OH-terminated α-cristobalite SiO2(101), 4.9 single SiOH/nm², reaction O-InCl2* + Sb(SiMe3)3 → O-InCl(Sb(SiMe3)2)* + SiMe3Cl (ligand swap with a co-reactant; following O-H* + InCl3 → O-InCl2* + HCl; the grafted In is bonded to one O and one OH of the surface), 1.63 nm² cell by ωB97M-V//r2SCAN+rVV10 (remark: not checked against measurements) => Ea from the adsorbed state 1.16 eV, transition-state energy relative to the separated reactants -0.48 eV, reverse activation energy from the adsorbed products 1.51 eV